First-principles data

DFT-PBEsol gives C5 Nb2 Ti3(100) surface in C2/m, #12 (slab thickness = 8.9 Å) an E_surf of 4.00 J/m2. vdW-DF2 gives Ir1 Ta4(101) surface in I4/m, #87 (slab thickness = 9.0 Å) (remark: doubtful: it includes the strain energy of another functional's geometry) an E_surf of 2.61 J/m2. r2SCAN+rVV10 predicts that the (110) surface of Ru2CoNi2Al5 in P4mm (6.2 Å film) (remark: doubtful: it includes the strain energy of another functional's geometry) has an E_surf of 2.39 J/m2. SevenNet-0 (machine-learned potential) predicts that Ge4 Pt2 Rh1(010) surface in C2/m, #12 (slab thickness = 8.4 Å) has an E_surf of 0.87 J/m2. SevenNet-0 (machine-learned potential) gives the (001) surface of RuZnO4 in P2/c (10.0 Å film) an E_surf of 0.66 J/m2. BEEF-vdW gives Au1 Ru1 Ti2(110) surface in P4/mmm, #123 (slab thickness = 6.4 Å) (remark: doubtful: it includes the strain energy of another functional's geometry) an E_surf of 1.66 J/m2. DFT-PBEsol predicts that Ag2 V3(110) surface in I4/mmm, #139 (slab thickness = 8.5 Å) has an E_surf of 1.92 J/m2. PET-OMAD-S (machine-learned potential) predicts that the (110) surface of YAgCu in I4mm (5.0 Å film) has an E_surf of 0.95 J/m2. r2SCAN+D3(BJ)-ATM gives the (100) surface of MgCd4S3Te2 in I-4m2 (4.3 Å film) an E_surf of 0.42 J/m2. DFT-PBEsol gives the (100) surface of AcZnPO in P4/nmm (18.3 Å film) an E_surf of 0.93 J/m2. DFT-PBEsol predicts that Ba1 Cr1 S2(100) surface in P4/nmm, #129 (slab thickness = 6.8 Å) has an E_surf of 0.67 J/m2. optB88-vdW predicts that Ir2 La1 Zr2(100) surface in I4/mmm, #139 (slab thickness = 4.5 Å) (remark: doubtful: it includes the strain energy of another functional's geometry) has an E_surf of 1.60 J/m2. DFT (LDA) gives Bi1 Ga1 Se3(010) surface in P2₁/m, #11 (slab thickness = 11.7 Å) (remark: doubtful: it includes the strain energy of another functional's geometry) an E_surf of 0.40 J/m2. mBEEF gives Au3 Bi2 In2(110) surface in C2/m, #12 (slab thickness = 12.2 Å) (remark: doubtful: it includes the strain energy of another functional's geometry) an E_surf of 0.31 J/m2. MACE-MPA-0 (machine-learned potential) predicts that Co6 Ge6 Li1(101̄1) surface in P6/mmm, #191 (slab thickness = 11.2 Å) has an E_surf of 1.46 J/m2. r2SCAN+rVV10 gives In2 Ir2 Sr1(100) surface in P4/nmm, #129 (slab thickness = 4.5 Å) (remark: doubtful: it includes the strain energy of another functional's geometry) an E_surf of 0.96 J/m2. hybrid DFT (HSE06) gives La5 Ru1 Te4(001) surface in I4/m, #87 (slab thickness = 6.4 Å) (remark: doubtful: it includes the strain energy of another functional's geometry) an E_surf of 0.43 J/m2. optB88-vdW predicts that Rh1 Sn1 Y2(010) surface in P2₁/m, #11 (slab thickness = 5.8 Å) (remark: doubtful: it includes the strain energy of another functional's geometry) has an E_surf of 1.26 J/m2. r2SCAN+D3(BJ) gives Ca3 Mg4(0001) surface in P6₃/m, #176 (slab thickness = 8.2 Å) an E_surf of 0.67 J/m2. hybrid DFT (HSE06) gives the (100) surface of HgGeSe in Pmn21 (7.8 Å film) (remark: doubtful: it includes the strain energy of another functional's geometry) an E_surf of 0.19 J/m2. DFT (r2SCAN) predicts that orthorhombic PtSi(110) surface (slab thickness = 7.6 Å) has an E_surf of 1.55 J/m2. DFT (LDA) predicts that Ag4 In2 Zn1(001) surface in C2/m, #12 (slab thickness = 14.6 Å) (remark: doubtful: it includes the strain energy of another functional's geometry) has an E_surf of 0.78 J/m2. DFT (r2SCAN) gives Cu3 Zr1(0001) surface in P6₃/mmc, #194 (slab thickness = 6.3 Å) an E_surf of 1.89 J/m2. DFT-PBEsol gives In2 Te3(0001) surface in R3̄c, #167 (slab thickness = 13.3 Å) an E_surf of 0.09 J/m2.